Computed values

## monoclinic InMgCuTe3 (Cm, No. 8)
r2SCAN+rVV10 and r2SCAN results
hole polaron mass: 0.48 m_e